DFT results

compound, symmetry, system, method, remark, result, expt.
hexagonal PdGe (palladium monogermanide), P6_3/mmc, starting prototype: NiAs, DFT (PBE), -, formation energy from the elements -0.4 eV atom⁻¹, -
orthorhombic AlSb (aluminum antimonide), Pmmn, under biaxial strain of -1.6% in the (100) plane, SevenNet-0 (machine-learned potential), doubtful, lowest zone-center optical phonon frequency (negative if imaginary) 115.0 cm-1, -
orthorhombic CdInGaO4, Imma, under biaxial strain of -1.5% in the (100) plane, DFT (PBE), -, theoretical electronic band gap 1.1 eV, -
Pb2ZrTiO6, Pmm2, -, DFT-LDA, doubtful: it includes the strain energy of another functional's geometry, formation energy from the elements -2.8 eV atom⁻¹, -
trigonal VMoAs2, P3m1, -, LAK, -, mean density of states in a window of roughly ±0.2 eV centred on E_F 0.601 states/eV per atom, -
zinc-blende cadmium selenide, -, -, DFT (PBEsol), -, isotropic shear modulus μ (Hill approximation) 15.30 GPa; modulus of elasticity (Hill average) 41.82 GPa; stiffness matrix element C11 63.93 GPa; stiffness matrix element C12 46.70 GPa; stiffness matrix element C44 22.47 GPa, "CdSe (F-43m): Young's modulus = 53 GPa (film, on GaSb (211)B substrate, nanoindentation); CdSe (P63mc): shear modulus = 15.3 GPa"
tetragonal Pb2ZrSnO6, P4mm, -, DFT (PBEsol), doubtful: it includes the strain energy of another functional's geometry, formation energy from the elements -2.0 eV atom⁻¹, -
cubic HgO (mercuric oxide), F-43m, -, PBE0, "doubtful: the k-mesh, or the interpolation on it, may be too coarse", theoretical minimum vertical band gap 0.520 eV, -